Simulation summary

monoclinic ZrO₂ (No. 14), Ti_Zr defect, charge 0, atom: O with 1 Ti at 1.88 Å and 2 Zr at 2.14 to 2.21 Å, 1.9 Å from the defect by r²SCAN ΔSCF (remark: such values missed their lab check) → core-level O 1s binding-energy shift (relative to the same site in the perfect crystal) 0.13 eV, core-level O 1s binding-energy shift (relative to the mean over O's sites in the perfect crystal) -0.09 eV, initial-state part of the O 1s shift (relative to the same site in the perfect crystal) 0.37 eV, final-state (screening) part of the O 1s shift (relative to the same site in the perfect crystal) -0.24 eV
amorphous form of InGaZnO₄, O atom (neighbours Ga at 1.82 Å (which has 4 O), Zn at 2.04 Å (5 O), In at 2.10 Å (5 O)), sample 5, generated by quenching, no defect introduced by LAK ΔSCF on r²SCAN geometries (remark: not checked against measurements; a learned potential made the glass) → core-level O 1s binding-energy shift (relative to its element's mean in the defect-free film) -0.17 eV
aluminum-doped HfO₂/SiO₂ on (001) silicon, O atom (bonded to 1 Si at 1.59 Å and 1 Hf at 1.95 Å with an angle of 122°; 1.0 Å into the amorphous HfO2 from the SiO2/HfO2 interface nearest the channel's lower face) in a stack by r²SCAN ΔSCF on HSE06 geometries (remark: atoms' shifts narrowly missed their lab check; one small model of the interface; includes this model's interface dipole) → core-level O 1s binding-energy shift (relative to the mean line inside the amorphous SiO2 on the channel's upper face) -0.62 eV
amorphous SiO2 with 4.1 OH per nm², O atom (in C2H8NOSi; bonded to H and Si; accepting an H bond from O, donating an H bond to O) of the adsorbed product of the step O-SiH(NMe2)2* + H2O → O-SiH(NMe2)(OH)* + HNMe2 (earlier: SiH(NMe2)3 binds at O-H and loses NMe2 as HNMe2), coverage 0.69 per nm² by PBEsol ΔSCF on r²SCAN+rVV10 geometries (remark: not checked against measurements; one small patch, and a learned potential made the glass; the surface is metastable, as it has a lower form; the product may have lower forms) → core-level O 1s binding-energy shift (relative to O bonded to 2 H in gaseous H2O) -1.87 eV
corundum (Al₂O₃), Ni_Al defect, charge +1, atom: O with 3 Al at 1.88 to 2.00 Å and 1 Ni at 1.90 Å, 1.9 Å from the defect by r²SCAN ΔSCF (remark: such values missed their lab check) → core-level O 1s binding-energy shift (relative to the perfect crystal) 0.54 eV, initial-state part of the O 1s shift (relative to the perfect crystal) 1.52 eV, final-state (screening) part of the O 1s shift (relative to the perfect crystal) -0.98 eV
orthorhombic Hf0.5Zr0.5O2(100) on amorphous SiO2, O atom (bonded to 2 Si at 1.62 Å with an angle of 160°; 4.9 Å from the defect's centre; 5.3 Å into the amorphous SiO2 from the interface) at an O vacancy (charge 0; 3.3 Å into the amorphous SiO2 from the interface) in a stack by HSE06 ΔSCF (remark: atoms' shifts narrowly missed their lab check; one small model of the interface; the alloy is an ordered stand-in) → core-level O 1s binding-energy shift (relative to the same atom without the defect) -0.02 eV
4H-SiC with SiO₂ films on its polar faces, O atom (bonded to 2 Si at 1.62 to 1.63 Å with an angle of 145°; 3.5 Å from the defect's centre; 3.8 Å into the amorphous SiO2 from the interface at the Si face (0001) of 4H-SiC) at a Si dangling bond (backed by three O) (charge -1; 4.7 Å into the amorphous SiO2 from the interface at the Si face (0001) of 4H-SiC) in a stack by HSE06 ΔSCF (remark: atoms' shifts narrowly missed their lab check; one small model of the interface) → core-level O 1s binding-energy shift (relative to the mean line inside the amorphous SiO2 without the defect) -1.11 eV
uncovered (110) face of molybdenum, O atom (in CO; bonded to C, and to Mo of the surface) of reacted CO2 (split into O (on Mo) and CO (on Mo)), areal coverage of 0.89 per square nanometer by PBEsol ΔSCF on r²SCAN+rVV10 geometries (remark: not checked against measurements; other products may be lower) → core-level O 1s binding-energy shift (relative to O bonded to C in gaseous CO2, after adding the adsorbate-free surface's work function) -5.52 eV
monoclinic HfO₂ (No. 14), V_Hf-W_Hf complex, charge -2, atom: O with 2 Hf at 1.93 to 2.00 Å, 2.1 Å from the defect by HSE06 ΔSCF on r²SCAN geometries (remark: such values missed their lab check) → core-level O 1s binding-energy shift (relative to the same site in the perfect crystal) -1.51 eV, core-level O 1s binding-energy shift (relative to the mean over O's sites in the perfect crystal) -1.77 eV
monolayer MoS₂ capped with amorphous HfO₂, O atom (bonded to 1 O at 1.46 Å and 3 Hf at 2.21 to 2.38 Å; 1.5 Å from the defect's centre; 2.7 Å into the amorphous HfO2 from the interface) at an O dangling bond (backed by two Hf) (charge +1; 1.8 Å into the amorphous HfO2 from the interface) in a stack by HSE06 ΔSCF on HSE06+D3(BJ) geometries (remark: atoms' shifts narrowly missed their lab check; one small model of the interface) → core-level O 1s binding-energy shift (relative to the same atom without the defect) 2.81 eV
monoclinic HfO2(010) between W(110) electrodes with 5.6 more O per nm², O atom (bonded to 2 Hf at 1.99 Å with an angle of 109°; 2.0 Å from the defect's centre; 1.8 Å into the monoclinic HfO2(010) from the electrode's outer plane) at a W vacancy (in the electrode's outer plane) in a stack by r²SCAN ΔSCF (remark: atoms' shifts narrowly missed their lab check; one small model of the interface) → core-level O 1s binding-energy shift (relative to the same atom without the defect) -0.59 eV
amorphous multicomponent oxide with In, Ga and Zn cations in a mole ratio of 1:3:6, hydroxyl's O at interstitial H (charge -1; with two electrons trapped on metals) by LAK ΔSCF on r²SCAN geometries (remark: a learned potential made the glass; without the cell's charged background, about 0.2 eV higher per unit of positive charge; some sites may ionize in a larger cell; some sites include a lasting rearrangement of the glass; most sites are probably less stable than at charge +1) → core-level O 1s binding-energy shift (relative to its element's mean in the defect-free film, mean over 16 sites) 1.23 eV, core-level O 1s binding-energy shift (relative to its element's mean in the defect-free film, lowest of 16 sites) 0.04 eV, core-level O 1s binding-energy shift (relative to its element's mean in the defect-free film, highest of 16 sites) 2.24 eV, core-level O 1s binding-energy shift (relative to its element's mean in the defect-free film, mean over the 6 sites where it's bonded to 1 Ga and 2 Zn) 1.52 eV, core-level O 1s binding-energy shift (relative to its element's mean in the defect-free film, mean over the 3 sites where it's bonded to 2 Zn) 0.65 eV